Calculations on a neutral Bi monovacancy in Ba3Bi4O12 [#204] (38 atoms/cell) with HSE (remark: doubtful: the run may have ended in a false, metastable or unconverged electronic or spin state) yield a density of states within about 0.4 eV of the Fermi energy of 0.586 states/eV per atom.

With r²SCAN, we obtain for an Al-for-Zn substitution in MgAgZn2 [#139] (1/16 substitution) a density of states within about 0.4 eV of the Fermi energy of 0.261 states/eV per atom.

With r²SCAN, we obtain for neutral antisite Nb on the Pd sublattice in NbPdGe [#189] (27 atoms/cell) a density of states within about 0.4 eV of the Fermi energy of 0.600 states/eV per atom.

With HISS, we obtain for CrNi3 [P4/mmm] a density of states within about 0.4 eV of the Fermi energy of 0.695 states/eV per atom.